Calculated properties

Formula, System, Method, Remark, Result
"Si(111):OH (1 ML, atop every top Si)", "one impact of a neutral 25 eV Ar atom, normal incidence, aimed 0.1 Å from the highest Si atom, on a line passing 0.70 Å from H 2.1 Å above the top and 0.18 Å from O 1.7 Å above the top, slab at 0 K", r2SCAN molecular dynamics, "one trajectory, not a mean", maximum depth d_max of Ar below the topmost host atom (negative above it) -2.56 Å; minimum over time of the distance from the projectile to the nearest H atom 1.66 Å; minimum over time of the distance from the projectile to the nearest O atom 1.61 Å; minimum over time of the distance from the projectile to the nearest Si atom 2.94 Å; energy of the most energetic Si recoil in the target 15.19 eV; energy of the most energetic O recoil in the target 5.32 eV
"hydroxylated monoclinic HfO2(-111), with 2.3 terminal OH, 2.3 bridging OH and 2.3 H2O per nm²", "one impact of a neutral 50 eV Ar atom, along the normal, straight-in line passing 1.16 Å from H (z = +0.2 Å) and 1.18 Å from O (z = −0.3 Å), z from the top, slab at 0 K", r2SCAN molecular dynamics, "one trajectory, not a mean", maximum depth d_max of Ar below the topmost host atom (negative above it) 1.97 Å; minimum over time of the distance from the projectile to the nearest H atom 1.63 Å; minimum over time of the distance from the projectile to the nearest Hf atom 1.69 Å; minimum over time of the distance from the projectile to the nearest O atom 1.68 Å
α-quartz SiO₂(0001) with 9.7 geminal silanols per nm² after substituting Cl for 9.7 OH per nm², "one impact of a neutral 25 eV Ar atom, 0° incidence (along the normal), aimed 0.1 Å from the top Si atom, passing an Cl 1.5 Å above the top at 1.31 Å and an Si at the top at 0.10 Å, slab temperature 0 K", r2SCAN molecular dynamics, "one trajectory, not a mean", maximum depth d_max of Ar below the topmost host atom (negative above it) -1.49 Å; minimum over time of the distance from the projectile to the nearest Cl atom 1.90 Å; minimum over time of the distance from the projectile to the nearest O atom 2.27 Å; minimum over time of the distance from the projectile to the nearest Si atom 1.93 Å; energy of the most energetic Si recoil in the target 1.98 eV; energy of the most energetic O recoil in the target 0.59 eV